{"compound": "NaCrTeS4", "space_group": "P2/m", "method": "r²SCAN", "electron effective mass [electron masses]": 0.39}
{"compound": "GeSi3", "space_group": "P3m1", "system": "-1.2% biaxial strain in the (0001) plane", "method": "GFN1-xTB (tight binding)", "remark": "doubtful", "electron effective mass [electron masses]": 0.30}
{"compound": "SrPbPI", "space_group": "R3m", "method": "optB88-vdW", "electron effective mass [electron masses]": 0.31}
{"compound": "ClCsHK", "space_group": "P4mm, #99", "system": "+1.2% uniaxial strain parallel to [001]", "method": "LDA", "electron effective mass [electron masses]": 0.81}